First-principles data

cubic perovskite BaMoO3 [Pm-3m], double counting: following, kelvin: 600 by PBEsol+DMFT at 600 K, paramagnetic → paramagnet's gap by DMFT 0.0 eV, mass enhancement by DMFT 1.7, electronic heat capacity coefficient γ by DMFT, per formula unit 9.1 mJ/(mol K²), paramagnet's largest lasting local moment along one axis by DMFT 0.7 μB, largest instantaneous local moment along one axis by DMFT 1.83 μB